PBE gives PdZrF6 (space group R-3) (compare: mixture) a band gap in PBE of 1.54 eV. PBE predicts that hexagonal tantalum diboride (compare: mixture) has a band gap in PBE of 0.00 eV. Measurements on TaB2 (P6/mmm) find a band gap of 0 eV (metallic, no gap). PBE gives NiBO3 (space group R-3) (compare: mixture) a band gap in PBE of 0.23 eV. PBE gives Cs2SrF4 (space group I4/mmm) (compare: mixture) a band gap in PBE of 5.67 eV. PBE predicts that CsLa2CuSe6 (space group C2/c) (compare: mixture) has a band gap in PBE of 0.51 eV. PBE predicts that SbBO3 (space group Pna21) (compare: mixture) has a band gap in PBE of 3.82 eV. PBE predicts that cubic vacancy-ordered double perovskite rubidium hexaiodostannate (compare: elements) has a band gap in PBE of 0.14 eV. PBE predicts that aluminum fluoride (AlF3) (space group Cmmm) (compare: structure) has a band gap in PBE of 7.41 eV. In the lab, AlF3 (R-3c) shows a band gap of 11.0 eV (approximate value). PBE predicts that Ba2Cu3O4Br2 (space group I4/mmm) (compare: mixture) has a band gap in PBE of 0.00 eV. PBE gives NiScAsO6 (space group P312) (compare: mixture) a band gap in PBE of 1.02 eV. PBE predicts that ScPtSi (space group P-62m) (compare: structure) has a band gap in PBE of 0.00 eV. PBE predicts that Ta2NiSi2 (space group Immm) (compare: mixture) has a band gap in PBE of 0.00 eV.